DFT results

Formula & Space group & Case & Method & Remark & Result \\
\hline
pristine W(110) & - & surface W atom (bonded to H and 10 W, and to C and Si of the adsorbate; 0.1 Å above the adsorbate-free surface's top heavy atom; one of 2 alike) beside reacted SiHMe3 (split into C3H9Si (on W) and H (on W)), coverage 0.88 per nm² & r2SCAN+rVV10 & other products may be lower & bond length d(W-H) 2.12 angstrom; shortest W–W bond length 2.74 angstrom; upper end of the W–W bond-length range 3.19 angstrom; substrate–adsorbate bond distance d(W–C) 2.61 angstrom; substrate–adsorbate bond distance d(W–Si) 2.77 angstrom \\
gaseous Ga(tBu)2 & - & name: bis(tert-butyl)gallium & ωB97M-V//ωB97X-D3(BJ) & - & E(cation//cation) − E(cation//neutral) -0.89 eV; energy of the optimised anion relative to the vertically formed anion -0.35 eV \\
bare Mo(110) surface & - & tricarbonyl(trimethylenemethane)ruthenium adsorbed on a full inhibitor layer of (dimethylamino)trimethylsilane (bound by SiMe3(NMe2) → SiC5H14N* + ½ H2; 2.0 per nm²), less one molecule per cell,, 1.54 nm² cell & transition-state theory on r2SCAN+rVV10 & not checked against measurements; the adsorbed molecule has taken so much charge that it has all but reacted; with estimated vibrations & Arrhenius activation energy for molecular desorption (250 °C) 5.79 eV; log10 of the prefactor of molecular desorption in s⁻¹ at 250 °C 19.8; decadic logarithm of the molecular desorption rate constant in s⁻¹ at 150 °C -49.1; decadic logarithm of the molecular desorption rate constant in s⁻¹ at 250 °C -35.9; decadic logarithm of the molecular desorption rate constant in s⁻¹ at 350 °C -27.0 \\
tetragonal (P42/nmc) HfO2 with Mg on 3.12% of the cation sites and compensating vacancies on 1.56% of the O sites & - & clamped to the polar phase's (111) plane at +1% biaxial strain, in its own lowest orientation, one quasi-random Hf31MgO63 cell & DFT-PBEsol & not checked against measurements; the tetragonal cell is distorted, and is tetragonal only on average & ⟨ε$_{∞}$⟩ 5.05 \\
am-InGaZnO$_{4}$ & - & Zn atom (bonded to 3 O; to 4 O without the defect; 1.96 Å from the defect) at an O vacancy (charge 0; the missing O was bonded to 2 In, 1 Ga and 1 Zn; nearest metals In at 1.9 Å, Zn at 2.0 Å, Ga at 2.0 Å, In at 2.1 Å and Zn at 3.3 Å) & DFT-r2SCAN & not checked against measurements; a learned potential made the glass; with the core hole its sign may differ & Zn 1s binding energy shift without final-state effects, relative to the Zn average in the defect-free film 0.65 eV; Zn 1s binding energy shift in the initial-state approximation, relative to the same atom without the defect 0.34 eV \\
acid–base equilibrium [Fe(H$_{2}$O)$_{6}$]³⁺ ⇌ H⁺ + [Fe(OH)(H$_{2}$O)$_{5}$]²⁺ in aqueous medium & - & - & PBE0-D3(BJ)/SMD//B3LYP-D4 with no outer waters and a literature proton hydration energy & the same calculation in ωB97M-V/SMD missed its lab check; the method's mean absolute error on like measurements is 4.1 log units & pKa value at 25 °C -6.6 \\
cubic diamond (carbon) & - & vacancy-boron pair ($\mathrm{V_{C}}$–$\mathrm{B_{C}}$), in the lowest form on its migration path & DFT-PBEsol & the same calculation in r2SCAN missed its lab check & relaxation volume at charge -1, Fermi level at the top of the valence band 0.9 Å^3; charge-state -1 relaxation volume, Fermi level pinned to the conduction band edge 0.1 Å^3 \\
the aqueous cleavage of the Si-O bond of SiF3-OGe(OH)3 (a cluster model of SiGe's oxide) by HF with H3O⁺ & - & 3 further explicit waters, etchant at 1 mol/L, its parts already together, associative path & LC-ωPBE-D3(BJ)/SMD//B3LYP-D4 & this method missed its lab check; in ωB97M-V/SMD it lies below a neighboring minimum, so is no barrier from that side & ΔG‡ for H transfer via TS3 measured from the separated reactants at 25 °C 19.4 kJ/mol \\
BF$_{3}$ adsorbate on a clean NiSi(010) substrate, space group Pnma (No. 62, standard setting), b shortest & - & coverage 0.89 per nm², intact & r2SCAN+rVV10 & the thin slab distorts; the surface is metastable, as it has a lower form; at best metastable, as a reacted form is lower in r2SCAN+rVV10 & distortion energy of the surface on adsorption 0.00 eV; deformation energy of the adsorbate 0.01 eV; interaction energy of the strained adsorbate and surface in the distortion/interaction analysis -0.29 eV; non-local van der Waals contribution to the adsorption energy -0.16 eV; change in zero-point energy upon adsorption 0.01 eV; highest adsorbate harmonic frequency 1452 cm-1 \\
a 5-atom Ta cluster on Ti(0001) & - & lowest heaped or upright form & DFT-PBEsol & the program warned about an electronic state; the slab's magnetism may be an artefact & shortest Ta-Ta distance in the cluster 2.48 angstrom; closest contact with a surface Ti atom 2.44 angstrom; total Hirshfeld spin moment of the cluster 0.0 Bohr magnetons; cluster/support interaction energy with the isolated cluster kept at its adsorbed geometry (positive for attraction) 17.50 eV \\
clean RuAl(110) slab & - & O atom (bonded to C, and to Ru of the surface; one of 2 alike) of intact adsorbed CoCp(CO)2, coverage 1.00 per nm² & PBEsol ΔSCF on r2SCAN+rVV10 geometries & not checked against measurements & core-level O 1s binding-energy shift (relative to O bonded to C in gaseous CoCp(CO)2, after adding the adsorbate-free surface's work function) -3.27 eV \\
Si(111), with one H on each top Si atom & - & reaction Si-H* + SiH2(NEt2)2 → Si-SiH2(NEt2)* + HNEt2 (ligand exchange on a hydrogen-ended surface), 1.15 nm² cell & rev-vdW-DF2//r2SCAN+rVV10 & not checked against measurements & binding energy of the reactant to the surface (negative if bound) -0.60 eV; energy of the separated products relative to the separated reactants 0.13 eV; ΔE from infinitely separated reactants to infinitely separated products for the best of the sites tested 0.07 eV; reaction energy ΔE$_{r}$ before product desorption, referenced to the separated reactants -0.25 eV; volatile by-product desorption energy 0.38 eV \\
N2O adsorbed on Ru(0001) precovered with 7.9 CO per nm² & - & 1.02 nm² cell & rev-vdW-DF2 & this method missed its lab check on clean surfaces & surface binding energy of the adsorbate, E$_{b}$ (negative if bound) -0.89 eV \\
isolated Ag⁰–Cs⁰ atom pair & - & lowest electronic state found, classical scattering by the repulsive part of the potential, by centre-of-mass energy & scalar-relativistic r2SCAN & not checked against measurements & σ$_{m}$ at 100 eV 5.47 Å²; σ$_{m}$ at 300 eV 3.58 Å²; σ$_{m}$ at 1000 eV 2.06 Å²; σ$_{m}$ at 3000 eV 1.11 Å² \\
isolated P⁰–Kr⁰ atom pair & - & lowest electronic state found, positive if the Kr end is positive & scalar-relativistic r2SCAN & - & dipole moment at R = 3 Å 0.60 D; dipole moment at R = 3.25 Å 0.34 D; dipole moment at R = 3.5 Å 0.19 D \\
[La(HO$_{2}$)(OH)(H$_{2}$O)$_{6}$]+ in water & - & capped square antiprismatic, singlet, ligand bound by 1 O and 1 OH, protonated at coordinated O; ligand, in any protonation state: peroxide & ωB97M-V/SMD//B3LYP-D4 with 12 explicit outer waters & - & net IAO charge on the outer-sphere waters 0.06 e \\
gas-phase dissociative ionization e⁻ + FeCp(SiH3)(CO)2 → FeCp(SiH3)(CO) + CO⁺ + 2 e⁻ & - & - & B2GP-PLYP-D3(BJ)//ωB97X-D3(BJ) & not checked against measurements; the double hybrid and the other functionals disagree; spin-contaminated & thermochemical reaction threshold ΔE(0 K) 17.11 eV \\
gaseous WO2H2 & - & name: dihydridodioxotungsten & B2GP-PLYP-D3(BJ)//ωB97X-D3(BJ) & not checked against measurements; spin-contaminated & vertical ionisation energy (VIE) 12.24 eV \\
gaseous Mo(tBu)F5 & - & - & PBE0-D3(BJ) & - & Mo-C bond distance, center to ligand 2.198 angstrom; minimum Mo-F distance from the central atom to a ligand 1.834 angstrom; maximum Mo-F distance between the central atom and its ligands 1.857 angstrom; partial charge on the central Mo from IAO population analysis 2.13 e; QTAIM charge on the central Mo 2.88 e \\
P21/c monoclinic phase of Hf$_{0.5}$Zr$_{0.5}$O$_{2}$ with Ca dopants at 6.25% of cation sites and charge-neutralizing O vacancies at 3.12% of sites & - & clamped to the polar phase's (001) plane at -2% biaxial strain, in its own lowest orientation, one quasi-random Hf15Zr15Ca2O62 cell & DFT (LDA) & not checked against measurements & calculated E$_{g}$ (counting any defect levels) 3.7 eV \\
vacancy-compensated Be-doped wurtzite Al$_{0.67}$Sc$_{0.33}$N (Be on 6.25% of cation sites, vacancies on 2.08% of N sites) & - & stress-free, one quasi-random Al29Sc16Be3N47 cell, lowest unconstrained path found for polarization reversal in 48 formula units & HSE06 on r2SCAN+rVV10 geometries & - & calculated E$_{g}$ (at the transition state) 3.1 eV \\
α-cristobalite SiO2(101) with 4.9 single silanols per nm² & - & O atom (in C9H17HfN2O3; bonded to H and O; donating an H bond to O) of the adsorbed product of the step O-Hf(C5H5)(NMe2)2* + O3 → O-Hf(C5H5)(NMe2)(NMeCH2-OOOH)* (earlier: HfCp(NMe2)3 binds at O-H and loses NMe2 as HNMe2), coverage 0.61 per nm² & r2SCAN+rVV10 & the product may have lower forms & bond length d(O-H) 0.98 angstrom; r(O-O) 1.44 angstrom; H-to-acceptor separation in the H bond donated to oxygen 1.79 angstrom; height h above the top non-H atom of the adsorbate-free slab 2.0 angstrom \\
cobalt monoaluminide & Pm$\bar{3}$m & - & DFT-PBEsol & not checked against measurements & bulk ballistic conductance per unit area along [1$\bar{1}$0] at 300 K 0.436 ×10¹⁵ S/m² \\
reaction Al(hfac)I* → Al(hfac)* + I* on Al-terminated θ-CuAl2(001) & - & hfac: hexafluoroacetylacetonate & r2SCAN+rVV10//rev-vdW-DF2 & this method puts whole depositions too far uphill & reaction energy with each species adsorbed separately 0.48 eV \\